First-principles data

[r²SCAN molecular dynamics] bare a-HfO₂ modified by 2:1 Cl-for-O replacement (5.0/nm²), recoil ejection of HfCl3 from the surface, HfCl₃ launched outward along the surface normal with 2.429 eV, all its atoms moving at one velocity, 1 Hf-O and 2 Hf-Cl surface bonds, Hf 1.94 Å below the highest atom, 1.19 nm² cell at 0 K, single run (remark: may be off, as the trajectory didn't conserve energy well; a learned potential made the glass): gain in potential energy (at 41.04 fs) = 0.51 eV, gain in potential energy (at 92.04 fs) = 0.89 eV, gain in potential energy (at 152.04 fs) = 1.40 eV, gain in potential energy (at 239.04 fs) = 1.56 eV, gain in potential energy (at 356.03 fs) = 1.65 eV, gain in potential energy (at 500.03 fs) = 1.64 eV
[r²SCAN+rVV10] LaCl3(10-10), ligand transfer Cl* + Al(CH3)3 → CH3* + AlCl(CH3)2, which hands CH3 to a top La atom (originally bonded to 8 Cl), 1.96 nm² cell: Bader charge of the reacting La atom at the transition state = 2.06 e, Bader charge of the reacting Cl atom at the transition state = -0.82 e, Bader charge of the reacting Al atom at the transition state = 2.39 e, Bader charge of the reacting C atom at the transition state = -0.52 e